## Hf2MnO3 (No. 190)
HSE03 results
remark: doubtful
spin polarization ratio near the Fermi energy: 52.13 %

## Fe2Ga2S5 (P63/mmc), sheet, 2 layers
r2SCAN meta-GGA results
remark: not the ground state
spin polarization ratio near the Fermi energy: -99.41 %
maximum atom-resolved spin moment: 3.550 μB

## CmSe2 (P4/nmm)
GGA-PBEsol results
remark: doubtful
spin polarization ratio near the Fermi energy: -18.75 %

## Heusler NbCo2Al (No. 225), neutral Nb-site vacancy, 32-atom cell
GGA-PBEsol results
remark: doubtful
spin polarization ratio near the Fermi energy: 35.21 %

## FeAl2 (No. 227), Si atom occupying an Al lattice site (14-fold site), 1 in 16
GGA-PBEsol results
spin polarization ratio near the Fermi energy: -0.79 %

## VPt2S4Te2 (No. 12), 2D slab, 2 layers
r²SCAN+D3(BJ) results
remark: doubtful
spin polarization ratio near the Fermi energy: 68.45 %

## Pt3Ni (Pmmm), (110) surface, 4.4 Å film
GGA-PBEsol results
remark: doubtful
spin polarization ratio near the Fermi energy: -36.43 %

## Co3Ni4Al7 (Pm), neutral Co-on-Ni antisite (site 1 of 4), 28-atom cell
r²SCAN+rVV10 results
spin polarization ratio near the Fermi energy: 11.61 %
net μ_spin per cell: 6.002 μB
maximum atom-resolved spin moment: 0.990 μB

## VSe5, Ti atom occupying a vanadium lattice site in a sheet, 1 in 6
r²SCAN+D3(BJ) results
spin polarization ratio near the Fermi energy: 31.27 %
net μ_spin per cell: 4.957 μB
maximum atom-resolved spin moment: 1.307 μB

## MnPdNiGa (No. 119), (100)-oriented surface, 3.8 Å film
MGGAC results
remark: doubtful
spin polarization ratio near the Fermi energy: 6.75 %

## TiCo5Al4 (No. 123), neutral antisite Ti on the Al sublattice (next to 5 Al, 8 Co and 1 Ti), 40-atom cell
GGA-PBEsol results
remark: doubtful: the cells may be in different spin or electronic states, so their differences needn't come from the stated change
spin polarization ratio near the Fermi energy: 7.86 %
net μ_spin per cell: 2.197 μB

## Sr3TiFe2O9 (No. 164), neutral Sr-site vacancy (site 1 of 2), 45-atom cell
r2SCAN meta-GGA results
remark: doubtful
spin polarization ratio near the Fermi energy: 25.95 %